Q: What does r2SCAN meta-GGA give for hexagonal YAuIn (P-62m, no. 189)?
A: The computed bandgap energy is 0.00 eV.